Calculated properties

HSE06 run on In2Al4N5P (space group P3m1, trigonal) finished: computed VBM–CBM gap = 0.0 eV